Q: What does r2SCAN give for Cu2Al3 (No. 164)?
A: The ρ_calc is 4.75 g/cm³, the formation energy with respect to competing phases is 30 meV per atom, the cohesive energy Ec is 3.90 eV atom⁻¹ and the DOS(EF) is 0.19 per eV per atom.

Task: estimate the HSE06 result for RbCa4P3 (No. 166).
Answer: computed lowest direct bandgap 1.84 eV

Task: estimate the r2SCAN result for La2Ti3O9 (No. 165).
Answer: high-frequency dielectric constant ε∞ 5.92, minimum optical phonon frequency at q = 0 57 cm⁻¹, frequency of the highest optical mode at the Γ point (LO–TO splitting included) 861 cm⁻¹ and mean infrared-active phonon frequency 60 cm⁻¹

Q: What does an optimally tuned hybrid (PBE-based, with a spin-orbit correction) give for BiI2Cl (No. 71)?
A: The computed direct–fundamental bandgap difference (optimally tuned hybrid functional) is 0.00 eV.

Q: What does PBEsol give for Th2Tl (I4/mcm)?
A: The electrical resistivity anisotropy ratio (max/min) is 1.62, the e-ph-limited resistivity at 300 K, minimised over current direction is 29.95 μΩ-cm, the square-wire resistivity ρ (w = 8 nm, T = 300 K) is 43.2 μΩ-cm, the electron momentum relaxation time at 300 K (Drude model) is 9.1 fs, the DFT-PBEsol intraband plasma frequency is 3.65 eV and the electron-phonon resistivity at 77 K in the Ziman approximation is 9.20 μΩ-cm.

Task: estimate the r2SCAN result for La3Ru (Pnma).
Answer: electron velocity at the Fermi level 1.91 10⁵ m/s

Q: What does r2SCAN give for BaOsO3 (Pm-3m)?
A: The ρ_calc is 9.54 g/cm³, the cohesive energy Ec is 5.64 eV atom⁻¹ and the DOS(EF) is 0.31 per eV per atom.

Task: estimate the mBJ result for NbOF3 (Fmmm).
Answer: computed difference between the lowest direct gap and the fundamental band gap in mBJ 0.06 eV

Task: estimate the PBEsol with the coupling to phonons result for Ra2AuHg (No. 225).
Answer: Sommerfeld constant γ 16.72 mJ/(mol K²)

Q: What does derived from r2SCAN and from Eliashberg theory (on PBEsol's linear response) give for Cu3Au-type Zr3In?
A: The Bc(0 K) is 2 mT.

Q: What does r2SCAN+rVV10 give for Cs2PdBr6 (P-3m1)?
A: The ρ_calc is 4.78 g/cm³, the formation energy with respect to competing phases is 49 meV per atom and the cohesive energy Ec is 2.80 eV atom⁻¹.

Task: estimate the r2SCAN with the coupling to phonons result for NbBeGa2 (No. 139).
Answer: electronic specific heat coefficient γ calculated with r2SCAN 3.48 mJ/(mol K²)

Task: estimate the r2SCAN+rVV10 result for CsCl3 (No. 166).
Answer: ρ_calc 3.24 g/cm³, formation energy with respect to competing phases -23 meV per atom and cohesive energy Ec 2.51 eV atom⁻¹

Task: estimate the PBEsol result for SrPd2Ga2 (No. 139).
Answer: heat of formation -0.71 eV atom⁻¹

Q: What does r2SCAN give for La2LuSn (No. 123)?
A: The bulk resistivity at room temperature is 79.7 μΩ-cm.

Q: What does HSE06 give for thallium zirconium chloride (Tl2ZrCl6) (No. 14)?
A: The computed lowest direct bandgap is 4.34 eV and the computed fundamental gap including spin–orbit effects is 4.32 eV.